Sb$_4$As$_2$Se$_3$ (C2/m, No. 12); r²SCAN+rVV10; shear elastic modulus 22 GPa; elastic modulus (E) 54 GPa
Tb$_2$Mg (I4/mmm, No. 139); r2SCAN meta-GGA; shear elastic modulus 22 GPa; elastic modulus (E) 55 GPa
Ba$_8$Sr$_2$Au$_3$RhO$_{16}$ (Pmm2, No. 25); r2SCAN meta-GGA (remark: the magnetic order is undecided); magnetic moment per atom 0.07 μB per atom
Li4Cr2Ti3V3O16 (Cm); r²SCAN+U (remark: the magnetic order is undecided); largest atomic magnetic moment 2.50 μB; magnetisation μ$_{0M}$ 0.04 T; energy change from FM to the most stable non-FM ordering -3 meV per magnetic atom